DFT results

| formula | system | theory | remark | shortest Cl-Ti bond length between adsorbate and surface [Å] | shortest F-Ti bond length between adsorbate and surface [Å] |
|---|---|---|---|---|---|
| ClF₃ + bare TiN(111) (Ti-terminated) system | coverage 1.08 per nm², reacted: split into Cl (on Ti) and 3 × F (on Ti), 3 Cl-F bonds opened | r2SCAN+rVV10 | may include a change of the slab's magnetic state; the slab's magnetism is unchecked; the slab's magnetism is probably much exaggerated | 2.48 | 2.08 |